{"formula": "amorphous InGaZnO4 with a low mass density of 4.75 g cm⁻³", "case": "O atom (neighbours Ga at 1.83 Å (which has 4 O), Zn at 1.86 Å (3 O), Ga at 1.92 Å (3 O); 2.27 Å from the defect) at an O vacancy (charge 0; the missing O was bonded to 1 In, 1 Ga and 1 Zn; nearest metals Ga at 1.5 Å, In at 1.9 Å, Zn at 2.2 Å, Ga at 3.3 Å and Ga at 3.4 Å)", "xc": "LAK with a full core hole on r2SCAN geometries", "remark": "such values missed their lab check; a learned potential made the glass", "defect-induced shift of the same atom's O K-edge onset [eV]": -0.12, "O K-edge NEXAFS centroid shift referenced to the same atom without the defect [eV]": 0.15}